Relaxed structures from a DFT study of Ga on Si's site next to a vacancy of C in SiC (P63mc)

They can include metastable forms and reference structures, such as a clean host or a free molecule. Learned potentials proposed many of the starting structures, and made any amorphous part.

A periodic cell (C199GaSi199, net moment 1 μB), relaxed in DD-r2SCAN (15.1% exact exchange):
399
Lattice="15.3472 0 0 -7.6736 13.291 0 0 0 20.0951" pbc="T T T"
Si 3.07 0 0
Si -1.534 2.658 -0.001
Si 1.537 2.661 0
Si 10.744 2.657 -0.002
Si -3.068 5.316 -0.002
Si 0.004 5.318 -0.002
Si -1.528 7.974 -0.002
Si 0.003 10.631 0
Si 1.538 13.285 -0.002
Si 4.605 13.287 -0.002
Si 7.672 13.287 0
C 6.117 5.239 1.832
C 7.73 8.032 1.832
C 3.066 0.002 1.884
C 6.136 0.001 1.882
C 7.675 2.65 1.88
C -1.535 2.659 1.883
C 1.54 2.671 1.885
C 4.593 2.65 1.882
C 10.743 2.657 1.883
C -3.068 5.317 1.883
C 0.005 5.323 1.884
C 9.203 5.319 1.88
C 3.102 5.373 1.887
C -4.596 7.978 1.88
C -1.526 7.978 1.884
C 1.55 7.991 1.883
C -6.138 10.647 1.882
C -3.071 10.635 1.882
C -0.006 10.636 1.885
C 3.063 10.612 1.884
C 6.106 10.577 1.887
C 1.536 13.282 1.884
C 4.601 13.284 1.884
C 7.665 13.281 1.885
Si -0.003 1.774 2.514
Si 3.068 1.771 2.512
Si 6.134 1.773 2.51
Si 9.209 1.77 2.511
Si 12.277 1.771 2.513
Si -1.534 4.432 2.513
Si 4.61 4.424 2.507
Si 7.662 4.431 2.502
Si 10.738 4.433 2.51
Si 1.544 4.455 2.517
Si -3.067 7.09 2.511
Si 0.005 7.089 2.518
Ga 6.129 7.094 2.496
Si 9.202 7.098 2.502
Si 7.682 9.745 2.507
Si -4.607 9.75 2.51
Si -1.539 9.75 2.513
Si 1.52 9.755 2.52
Si -6.138 12.407 2.512
Si -3.073 12.407 2.511
Si -0.005 12.407 2.513
Si 3.071 12.401 2.518
Si 6.122 12.385 2.517
Si 3.072 7.151 2.58
Si 4.551 9.713 2.581
C -0.003 1.774 4.402
C 3.066 1.774 4.403
C 6.135 1.775 4.401
C 9.204 1.776 4.402
C 12.275 1.772 4.402
C -1.536 4.433 4.402
C 1.534 4.436 4.404
C 4.599 4.433 4.401
C 7.662 4.439 4.397
C 10.738 4.433 4.401
C -3.075 7.091 4.402
C -0.003 7.093 4.406
C 3.058 7.094 4.445
C 9.195 7.094 4.397
C -4.608 9.749 4.401
C -1.539 9.749 4.403
C 7.669 9.75 4.401
C 1.528 9.751 4.409
C 4.593 9.754 4.446
C -6.142 12.407 4.403
C -3.073 12.407 4.402
C -0.005 12.408 4.403
C 3.064 12.406 4.406
C 6.134 12.403 4.404
C 6.108 7.106 4.487
Si 3.066 0.002 5.024
Si 6.134 0.004 5.023
Si 9.202 0.005 5.024
Si 12.274 0.001 5.026
Si 15.345 0.001 5.022
Si 1.533 2.66 5.022
Si 4.601 2.662 5.023
Si 7.667 2.666 5.02
Si 10.739 2.661 5.022
Si 13.81 2.66 5.023
Si -0.002 5.319 5.026
Si 3.069 5.312 5.035
Si 6.126 5.329 5.032
Si 9.198 5.322 5.017
Si 12.273 5.318 5.022
Si -1.542 7.978 5.024
Si 1.521 7.983 5.043
Si 7.657 7.979 5.032
Si 10.733 7.976 5.02
Si -3.075 10.635 5.023
Si -0.008 10.638 5.028
Si 3.056 10.641 5.043
Si 6.142 10.635 5.035
Si 9.204 10.633 5.023
Si 4.598 7.978 5.072
C 3.067 0.002 6.908
C 6.135 0.002 6.907
C 9.204 0.003 6.908
C 12.275 0.001 6.909
C 15.344 0.001 6.907
C 1.532 2.661 6.907
C 4.601 2.66 6.908
C 7.67 2.661 6.906
C 10.74 2.66 6.906
C 13.81 2.66 6.907
C -0.002 5.319 6.909
C 3.068 5.317 6.916
C 6.134 5.314 6.919
C 9.204 5.319 6.904
C 12.275 5.318 6.906
C -1.539 7.977 6.908
C 1.527 7.98 6.921
C 4.591 7.982 6.944
C 7.674 7.98 6.919
C 10.739 7.976 6.906
C -6.141 10.635 6.908
C -3.073 10.635 6.907
C -0.005 10.636 6.911
C 3.061 10.637 6.921
C 6.138 10.634 6.917
Si 1.532 0.888 7.535
Si 4.601 0.888 7.536
Si 7.67 0.89 7.535
Si 10.74 0.889 7.536
Si 13.81 0.888 7.536
Si -0.002 3.546 7.536
Si 3.068 3.544 7.539
Si 6.136 3.545 7.54
Si 9.205 3.547 7.533
Si 12.275 3.546 7.535
Si -1.539 6.204 7.536
Si 1.532 6.204 7.541
Si 4.602 6.203 7.549
Si 7.67 6.205 7.538
Si 10.739 6.204 7.533
Si -3.074 8.862 7.535
Si -0.008 8.864 7.543
Si 6.138 8.862 7.549
Si 9.206 8.863 7.54
Si -4.607 11.521 7.536
Si -1.54 11.522 7.537
Si 1.528 11.524 7.543
Si 4.601 11.521 7.541
Si 7.673 11.521 7.539
Si 3.061 8.866 7.555
C 1.533 0.887 9.425
C 4.602 0.887 9.426
C 7.672 0.887 9.426
C 10.741 0.887 9.426
C 13.811 0.887 9.426
C -0.002 3.545 9.426
C 3.068 3.544 9.429
C 6.137 3.543 9.429
C 9.207 3.545 9.424
C 12.276 3.545 9.425
C -1.537 6.204 9.426
C 1.533 6.204 9.43
C 4.602 6.202 9.435
C 7.672 6.203 9.428
C 10.741 6.204 9.424
C -3.071 8.862 9.426
C -0.004 8.863 9.431
C 3.063 8.864 9.439
C 6.138 8.863 9.435
C 9.209 8.863 9.429
C -4.606 11.52 9.426
C -1.537 11.52 9.427
C 1.531 11.521 9.431
C 4.602 11.52 9.43
C 7.673 11.521 9.429
Si -0.001 0.002 10.047
Si 3.068 0.001 10.046
Si 6.137 0.001 10.047
Si 9.206 0.002 10.048
Si 12.276 0.002 10.048
Si -1.536 2.659 10.047
Si 1.533 2.658 10.047
Si 4.603 2.658 10.048
Si 7.672 2.659 10.047
Si 10.741 2.66 10.046
Si -3.071 5.317 10.046
Si -0.002 5.317 10.048
Si 6.138 5.316 10.049
Si 9.207 5.317 10.045
Si -4.605 7.976 10.047
Si -1.538 7.976 10.048
Si 7.674 7.975 10.049
Si -6.139 10.634 10.048
Si -3.071 10.634 10.047
Si 3.067 5.316 10.05
Si 1.53 7.976 10.052
Si 4.602 7.976 10.052
Si -0.003 10.635 10.05
Si 3.066 10.636 10.052
Si 6.138 10.635 10.05
C 0 0.001 11.931
C 3.069 0 11.93
C 6.139 0 11.931
C 9.208 0 11.932
C 12.277 0.001 11.931
C -1.535 2.658 11.931
C 1.534 2.658 11.931
C 4.604 2.657 11.931
C 7.674 2.657 11.93
C 10.743 2.658 11.93
C -3.069 5.316 11.93
C -0.001 5.316 11.931
C 3.068 5.315 11.932
C 6.14 5.315 11.931
C 9.21 5.316 11.929
C -4.603 7.975 11.93
C -1.535 7.975 11.932
C 1.533 7.975 11.934
C 4.604 7.975 11.933
C 7.675 7.975 11.931
C -6.138 10.634 11.931
C -3.07 10.633 11.931
C -0.001 10.633 11.933
C 3.069 10.635 11.934
C 6.139 10.635 11.932
Si 0 1.772 12.56
Si 3.069 1.772 12.559
Si 6.139 1.772 12.559
Si 9.209 1.772 12.559
Si 12.278 1.773 12.559
Si -1.535 4.43 12.559
Si 1.533 4.429 12.559
Si 4.604 4.429 12.558
Si 7.676 4.429 12.557
Si 10.744 4.43 12.558
Si -3.069 7.088 12.559
Si -0.001 7.088 12.56
Si 3.069 7.088 12.559
Si 6.14 7.088 12.557
Si 9.21 7.087 12.557
Si -4.604 9.747 12.559
Si -1.535 9.747 12.56
Si 1.534 9.747 12.561
Si 4.604 9.748 12.559
Si 7.675 9.747 12.558
Si -6.139 12.406 12.559
Si -3.07 12.405 12.559
Si 0 12.405 12.56
Si 3.069 12.406 12.56
Si 6.139 12.407 12.559
C 3.069 1.771 14.448
C 6.14 1.771 14.448
C 9.211 1.77 14.448
C 12.279 1.771 14.45
C -1.533 4.429 14.45
C 1.534 4.428 14.447
C 4.606 4.429 14.446
C 7.678 4.427 14.445
C 10.746 4.429 14.448
C -3.066 7.087 14.448
C 3.07 7.087 14.446
C 6.142 7.087 14.444
C 9.213 7.086 14.445
C -4.603 9.746 14.448
C 4.606 9.747 14.446
C 7.676 9.746 14.446
C -6.138 12.406 14.448
C -3.069 12.405 14.449
C 6.14 12.407 14.448
C 0.001 1.772 14.45
C 0.001 7.087 14.45
C -1.533 9.746 14.45
C 1.536 9.746 14.45
C 0.001 12.404 14.45
C 3.071 12.404 14.45
Si 0.001 0 15.071
Si 3.07 0 15.07
Si 6.14 -0.001 15.07
Si 12.28 0 15.07
Si -1.533 2.657 15.071
Si 1.536 2.657 15.071
Si 4.604 2.657 15.067
Si 7.677 2.656 15.067
Si 10.745 2.657 15.07
Si -3.067 5.315 15.07
Si 0.001 5.315 15.07
Si 3.069 5.314 15.064
Si 6.144 5.313 15.062
Si 9.212 5.314 15.067
Si -4.6 7.973 15.067
Si -1.532 7.974 15.071
Si 1.537 7.973 15.068
Si 4.607 7.973 15.06
Si 7.679 7.972 15.062
Si -6.138 10.634 15.068
Si -3.068 10.632 15.07
Si 0.001 10.632 15.071
Si 3.072 10.632 15.068
Si 6.141 10.634 15.064
Si 1.537 13.289 15.071
C 7.679 2.653 16.949
C 3.069 5.313 16.945
C 6.148 5.309 16.941
C -4.597 7.973 16.949
C 4.611 7.97 16.942
C 7.684 7.971 16.941
C 6.141 10.635 16.945
C 3.07 0 16.954
C -1.532 2.657 16.956
C 1.537 2.657 16.956
C 4.604 2.656 16.95
C 10.746 2.656 16.954
C -3.066 5.315 16.954
C 0.003 5.315 16.955
C 9.213 5.314 16.951
C -1.529 7.974 16.955
C 1.54 7.972 16.953
C -6.137 10.635 16.95
C -3.067 10.632 16.954
C 0.003 10.631 16.956
C 3.074 10.63 16.953
C -7.672 13.29 16.956
C -1.533 13.289 16.954
C 1.538 13.287 16.955
C 4.607 13.289 16.955
Si 1.536 0.885 17.585
Si 4.605 0.885 17.582
Si 7.677 0.882 17.581
Si 10.745 0.884 17.583
Si 13.814 0.885 17.584
Si 0.002 3.543 17.584
Si 3.072 3.545 17.583
Si 6.143 3.535 17.572
Si 9.211 3.542 17.581
Si 12.28 3.543 17.583
Si -1.532 6.202 17.583
Si 1.539 6.201 17.58
Si 4.611 6.191 17.556
Si 7.679 6.2 17.576
Si 10.746 6.201 17.581
Si -3.065 8.86 17.581
Si 0.006 8.859 17.583
Si 3.078 8.856 17.571
Si 6.152 8.861 17.556
Si 9.218 8.862 17.573
Si -4.602 11.519 17.582
Si -1.532 11.518 17.583
Si 1.539 11.515 17.583
Si 4.608 11.516 17.58
Si 7.675 11.516 17.583
C 4.615 6.175 19.436
C 6.168 8.864 19.436
C 1.534 0.886 19.476
C 4.604 0.884 19.472
C 7.678 0.878 19.472
C 10.745 0.883 19.474
C 13.813 0.884 19.475
C 0.002 3.545 19.475
C 3.072 3.549 19.478
C 6.144 3.526 19.453
C 9.21 3.542 19.471
C 12.279 3.543 19.473
C -1.53 6.202 19.474
C 1.541 6.203 19.473
C 7.676 6.201 19.465
C 10.746 6.202 19.471
C -3.06 8.861 19.472
C 0.011 8.859 19.476
C 3.086 8.851 19.471
C 9.226 8.866 19.453
C -4.602 11.52 19.472
C -1.532 11.517 19.473
C 1.542 11.51 19.476
C 4.607 11.513 19.473
C 7.67 11.514 19.478
Si 4.651 7.947 20.012
Si 6.14 -0.001 20.093
Si 4.607 2.656 20.092
Si 7.676 2.652 20.09
Si 3.08 5.327 20.091
Si 6.145 5.294 20.077
Si 9.208 5.316 20.091
Si -4.598 7.976 20.09
Si 1.548 7.972 20.091
Si 7.696 7.98 20.077
Si -6.136 10.632 20.092
Si -3.068 10.633 20.093
Si 3.079 10.622 20.091
Si 6.135 10.618 20.091

A periodic cell (C199GaSi199, charge -1), relaxed in DD-r2SCAN (15.1% exact exchange):
399
Lattice="15.3472 0 0 -7.6736 13.291 0 0 0 20.0951" pbc="T T T"
Si 7.669 2.656 0
Si 10.738 2.657 0.002
Si 13.807 2.652 0.001
Si 9.194 5.32 0.005
Si 12.269 5.315 0
Si 7.651 7.973 0.026
Si 10.727 7.976 0.002
Si -3.07 10.63 -0.001
Si 0 10.628 -0.002
Si 3.077 10.608 0.011
Si 6.115 10.602 0.038
Si 9.205 10.628 0.006
Si -4.605 13.285 -0.001
Si -1.533 13.287 -0.001
Si 1.537 13.283 0.004
Si 4.602 13.281 0.007
Si 7.665 13.274 0.006
Si 4.408 7.828 0.061
C 6.094 5.314 1.849
C 0.01 0.011 1.888
C 3.08 0.007 1.883
C 6.149 0 1.882
C 12.286 0.001 1.89
C 4.603 2.648 1.877
C -1.537 2.66 1.884
C 1.532 2.655 1.879
C 7.672 2.669 1.884
C 10.742 2.663 1.885
C -0.002 5.315 1.876
C 3.063 5.272 1.851
C 9.199 5.332 1.887
C 12.274 5.319 1.883
C -4.588 7.982 1.886
C -1.528 7.975 1.88
C 1.522 7.987 1.851
C 7.759 8.052 1.863
C -3.053 10.637 1.883
C 0.018 10.632 1.882
C 3.124 10.577 1.896
C -6.107 10.662 1.889
C 6.179 10.667 1.91
C 1.55 13.281 1.887
Si 3.136 7.106 2.26
Si 0.003 1.777 2.512
Si 3.074 1.776 2.507
Si 6.141 1.776 2.507
Si 9.209 1.776 2.512
Si 12.276 1.775 2.514
Si -1.537 4.433 2.509
Si 1.535 4.43 2.502
Si 4.608 4.43 2.492
Si 10.732 4.44 2.512
Si 7.642 4.469 2.504
Si -3.063 7.093 2.51
Si 0.011 7.087 2.503
Si 9.207 7.113 2.515
Si -1.519 9.748 2.508
Si 1.562 9.741 2.506
Si -4.589 9.755 2.512
Si 7.714 9.773 2.516
Si -6.124 12.42 2.514
Si -3.059 12.409 2.51
Si 0.011 12.403 2.51
Si 3.095 12.378 2.517
Si 6.153 12.417 2.526
Ga 6.09 7.251 2.565
Si 4.723 9.693 2.615
C 3.127 7.124 4.29
C 0.008 1.786 4.403
C 3.076 1.781 4.4
C 6.144 1.778 4.399
C 9.21 1.781 4.402
C 12.281 1.781 4.405
C -1.53 4.438 4.4
C 1.545 4.445 4.391
C 4.617 4.438 4.388
C 7.671 4.447 4.4
C 10.744 4.439 4.403
C -3.059 7.095 4.402
C 0.017 7.095 4.391
C 9.216 7.102 4.41
C -4.593 9.755 4.405
C -1.523 9.752 4.4
C 1.552 9.76 4.396
C 7.687 9.762 4.415
C -6.129 12.417 4.407
C -3.061 12.411 4.402
C 0.007 12.41 4.401
C 3.077 12.414 4.407
C 6.153 12.425 4.416
C 6.152 7.112 4.539
C 4.627 9.794 4.486
Si 0.012 0.015 5.028
Si 3.078 0.01 5.022
Si 6.147 0.008 5.02
Si 9.214 0.008 5.02
Si 12.286 0.008 5.027
Si -1.53 2.667 5.021
Si 1.545 2.674 5.017
Si 4.612 2.673 5.015
Si 7.674 2.674 5.016
Si 10.745 2.667 5.022
Si -3.066 5.324 5.02
Si 0.011 5.325 5.014
Si 6.141 5.34 5.034
Si 9.206 5.33 5.019
Si 3.094 5.351 4.969
Si -4.597 7.982 5.024
Si -1.52 7.979 5.016
Si 1.576 7.979 4.973
Si 4.623 7.997 5.04
Si -6.129 10.642 5.028
Si -3.059 10.639 5.021
Si 0.014 10.637 5.018
Si 3.082 10.65 5.041
Si 7.681 7.988 5.051
Si 6.161 10.658 5.053
C 0.01 0.01 6.914
C 3.078 0.008 6.908
C 6.145 0.006 6.906
C 9.213 0.007 6.908
C 12.283 0.007 6.913
C -1.53 2.665 6.907
C 1.542 2.669 6.903
C 4.61 2.666 6.903
C 7.677 2.666 6.906
C 10.746 2.665 6.908
C -3.065 5.322 6.906
C 0.006 5.323 6.9
C 3.079 5.336 6.878
C 6.142 5.315 6.925
C 9.211 5.324 6.909
C -4.595 7.983 6.911
C -1.525 7.979 6.902
C 1.553 7.979 6.88
C 4.599 7.989 6.932
C 7.692 7.991 6.937
C -6.127 10.643 6.916
C -3.061 10.639 6.908
C 0.008 10.639 6.904
C 3.069 10.645 6.925
C 6.156 10.647 6.933
Si 1.543 0.896 7.535
Si 4.61 0.895 7.532
Si 7.679 0.894 7.532
Si 10.747 0.893 7.537
Si 13.819 0.893 7.537
Si 0.006 3.552 7.53
Si 3.077 3.561 7.518
Si 6.143 3.551 7.539
Si 9.21 3.553 7.534
Si 12.281 3.55 7.534
Si -1.529 6.208 7.529
Si 1.546 6.212 7.517
Si 4.609 6.213 7.535
Si 7.676 6.212 7.54
Si 10.746 6.209 7.534
Si -3.06 8.866 7.533
Si 0.014 8.862 7.519
Si 3.072 8.869 7.542
Si 6.145 8.869 7.546
Si 9.219 8.871 7.549
Si -4.595 11.527 7.537
Si -1.527 11.524 7.532
Si 1.538 11.527 7.54
Si 4.611 11.525 7.544
Si 7.687 11.529 7.549
C 1.539 0.891 9.427
C 4.607 0.89 9.424
C 7.677 0.89 9.425
C 10.746 0.89 9.429
C 13.816 0.89 9.429
C 0.002 3.548 9.422
C 6.142 3.545 9.43
C 9.21 3.549 9.427
C 12.28 3.548 9.426
C 3.073 3.552 9.416
C -1.532 6.206 9.421
C 1.538 6.207 9.415
C 4.605 6.206 9.429
C 7.677 6.207 9.433
C 10.745 6.207 9.427
C -3.065 8.864 9.426
C 0.006 8.863 9.416
C 3.068 8.866 9.433
C 6.142 8.866 9.437
C 9.216 8.868 9.438
C -4.599 11.524 9.429
C -1.531 11.522 9.424
C 1.535 11.525 9.431
C 4.607 11.524 9.434
C 7.681 11.525 9.438
Si 3.073 0.004 10.046
Si 6.142 0.003 10.044
Si 9.21 0.004 10.048
Si -1.532 2.662 10.045
Si 1.538 2.664 10.041
Si 4.606 2.663 10.043
Si 7.676 2.661 10.047
Si 10.744 2.662 10.047
Si -3.068 5.32 10.045
Si 0.003 5.32 10.039
Si 3.071 5.321 10.042
Si 6.14 5.319 10.047
Si 9.21 5.321 10.048
Si -1.53 7.977 10.041
Si 1.537 7.977 10.044
Si 4.604 7.978 10.048
Si -3.065 10.636 10.046
Si 0.003 10.634 10.043
Si 0.004 0.005 10.051
Si 12.281 0.003 10.05
Si -4.6 7.978 10.051
Si 7.677 7.979 10.052
Si -6.133 10.638 10.055
Si 3.07 10.637 10.05
Si 6.143 10.637 10.053
C -0.001 0 11.936
C 3.069 0 11.931
C 6.139 0 11.929
C 9.208 0.001 11.932
C 12.279 0 11.935
C -1.535 2.658 11.93
C 1.534 2.658 11.926
C 4.602 2.658 11.928
C 7.674 2.658 11.931
C 10.743 2.659 11.932
C -3.07 5.317 11.93
C -0.002 5.316 11.925
C 3.067 5.316 11.927
C 6.138 5.317 11.932
C 9.209 5.318 11.933
C -4.605 7.975 11.935
C -1.535 7.975 11.927
C 1.532 7.974 11.929
C 4.603 7.975 11.933
C 7.673 7.976 11.937
C -6.139 10.634 11.939
C -3.07 10.633 11.931
C -0.001 10.632 11.929
C 3.069 10.634 11.934
C 6.139 10.633 11.938
Si -0.002 1.771 12.559
Si 3.068 1.772 12.557
Si 6.138 1.772 12.557
Si 9.208 1.772 12.561
Si 12.277 1.772 12.562
Si -1.536 4.43 12.557
Si 1.532 4.429 12.554
Si 4.602 4.43 12.556
Si 7.673 4.43 12.559
Si 10.742 4.431 12.561
Si -3.071 7.088 12.559
Si -0.003 7.087 12.555
Si 3.067 7.087 12.557
Si 6.137 7.089 12.562
Si 9.205 7.09 12.566
Si -4.605 9.747 12.563
Si -1.535 9.746 12.558
Si 1.534 9.746 12.558
Si 4.603 9.746 12.563
Si 7.672 9.746 12.568
Si -6.14 12.405 12.563
Si -3.07 12.405 12.559
Si 0 12.404 12.558
Si 3.069 12.405 12.562
Si 6.138 12.402 12.567
C -0.006 1.765 14.449
C 3.065 1.768 14.446
C 6.137 1.769 14.446
C 9.206 1.768 14.45
C -1.541 4.426 14.447
C 1.526 4.423 14.441
C 4.6 4.426 14.444
C 7.672 4.426 14.446
C -3.076 7.085 14.448
C -0.008 7.083 14.444
C 3.063 7.083 14.445
C -1.538 9.744 14.448
C 1.531 9.743 14.447
C -3.072 12.402 14.449
C -0.002 12.402 14.448
C 3.066 12.402 14.45
C 12.274 1.767 14.452
C 10.738 4.428 14.451
C 6.133 7.085 14.451
C 9.199 7.088 14.458
C -4.608 9.745 14.453
C 4.6 9.741 14.453
C 7.668 9.743 14.459
C -6.143 12.402 14.452
C 6.134 12.395 14.46
Si 1.528 2.651 15.067
Si 4.601 2.654 15.066
Si 7.672 2.654 15.07
Si 10.739 2.655 15.073
Si 13.807 2.653 15.072
Si -0.007 5.311 15.067
Si 3.06 5.308 15.061
Si 6.137 5.31 15.066
Si 9.202 5.314 15.075
Si 12.272 5.313 15.071
Si -1.542 7.97 15.068
Si 1.527 7.968 15.065
Si 4.597 7.968 15.072
Si 7.66 7.973 15.088
Si 10.736 7.972 15.074
Si -3.073 10.63 15.072
Si -0.002 10.63 15.07
Si 3.066 10.63 15.07
Si 6.132 10.62 15.089
Si 9.203 10.63 15.076
Si -4.608 13.288 15.071
Si -1.537 13.288 15.07
Si 1.532 13.287 15.073
Si 4.6 13.285 15.077
Si 7.668 13.284 15.076
C 1.524 2.645 16.948
C 4.599 2.649 16.946
C -0.011 5.308 16.949
C 3.053 5.299 16.937
C 6.137 5.305 16.94
C -1.547 7.969 16.949
C 1.519 7.965 16.943
C 3.065 10.628 16.949
C 7.671 2.651 16.951
C 10.738 2.653 16.956
C 13.805 2.65 16.955
C 9.2 5.313 16.957
C 12.269 5.312 16.954
C 4.585 7.957 16.952
C 7.65 7.973 16.978
C 10.732 7.971 16.954
C -3.074 10.629 16.954
C -0.003 10.629 16.952
C 6.126 10.609 16.98
C 9.201 10.629 16.957
C -4.609 13.285 16.953
C -1.537 13.286 16.953
C 1.532 13.284 16.957
C 4.599 13.282 16.96
C 7.665 13.277 16.96
Si 1.527 0.874 17.584
Si 4.601 0.879 17.581
Si 7.672 0.881 17.586
Si 10.739 0.88 17.588
Si 13.807 0.877 17.588
Si -0.007 3.536 17.581
Si 3.06 3.527 17.572
Si 6.134 3.536 17.579
Si 9.202 3.541 17.587
Si 12.272 3.54 17.585
Si -1.543 6.197 17.581
Si 1.525 6.193 17.574
Si 4.592 6.176 17.56
Si 7.662 6.197 17.593
Si 10.734 6.199 17.586
Si 6.096 8.832 17.638
Si -3.08 8.856 17.583
Si -0.013 8.856 17.575
Si 3.052 8.853 17.57
Si 9.195 8.857 17.59
Si -4.61 11.513 17.585
Si -1.538 11.515 17.583
Si 1.535 11.51 17.589
Si 4.598 11.508 17.596
Si 7.662 11.502 17.598
C 4.581 6.126 19.416
C 3.016 8.861 19.439
C 1.525 0.867 19.472
C 4.603 0.875 19.469
C 7.676 0.879 19.475
C 10.742 0.882 19.477
C 13.808 0.878 19.477
C -0.007 3.535 19.47
C 3.054 3.507 19.454
C 6.136 3.528 19.461
C 9.204 3.543 19.475
C 12.273 3.541 19.474
C -1.544 6.198 19.47
C 1.525 6.192 19.461
C 7.659 6.199 19.478
C 10.733 6.201 19.475
C -3.083 8.858 19.471
C -0.028 8.859 19.458
C 9.191 8.861 19.467
C -4.607 11.514 19.473
C -1.535 11.515 19.472
C 1.54 11.509 19.481
C 4.599 11.508 19.485
C 7.656 11.494 19.486
C 6.044 8.8 19.57
Si 1.525 2.64 20.091
Si 4.602 2.647 20.089
Si -0.007 5.31 20.088
Si 3.056 5.271 20.069
Si 6.121 5.304 20.092
Si -1.549 7.972 20.091
Si 1.502 7.975 20.07
